Calculated properties

When InZnVF6 (P312) (spins alternating (10-10) planes) is calculated with r2SCAN meta-GGA, the volume is 16 Å³ per atom. When trigonal Pt<sub>2</sub>ZnGe<sub>2</sub> (P-3m1) (at 6 GPa) is calculated with HSE06 hybrid DFT, the volume is 16 Å³ per atom. We ran PET-OMAD-S (machine-learned potential) on trigonal TiIrCuAl<sub>5</sub> (P3m1) (+1% biaxial strain in the (0001) plane) and found that its volume is 15 Å³ per atom. When SrPdNiAl5 (Imm2) is calculated with DFT (PBEsol), the volume is 18 Å³ per atom. We ran HSE06 hybrid DFT on orthorhombic Mg<sub>5</sub>Zn (Amm2) (+1% biaxial strain in the (100) plane) and found that its volume is 22 Å³ per atom. When ErAuZn4 (F-43m) is calculated with PET-OMat-S (machine-learned potential), the volume is 17 Å³ per atom. We ran PET-OMAD-S (machine-learned potential) on In3BN2P2 (P3m1) and found that its volume is 17 Å³ per atom. When trigonal SnZrMoSe<sub>6</sub> (P3m1) is calculated with rVV10, the volume is 25 Å³ per atom.